DFT results

According to r2SCAN+rVV10, the reaction Si-O-H* + InMe3 → Si-O-InMe2* + CH4 (next cycle's ligand exchange; following O-H* + SiCl4 → O-SiCl3* + HCl and then O-SiCl3* + H2O → O-SiCl2(OH)* + HCl and then O-SiCl2(OH)* + H2O → O-SiCl(OH)2* + HCl and then O-SiCl(OH)2* + H2O → O-Si(OH)3* + HCl; the grafted Si is bonded to one O of the surface) on (101) face of α-cristobalite (SiO₂) bearing 4.9 single silanols (≡Si–OH) per square nanometre (cell area 1.63 nm²) has a TS bond length of the new H-C bond of 1.49 Å, a TS bond length of the new In-O bond of 2.30 Å, a TS bond length of the scissile O-H bond of 1.16 Å, a TS bond length of the scissile In-C bond of 2.39 Å and a lower limit on νi of the TS imaginary mode of 1042 1/cm.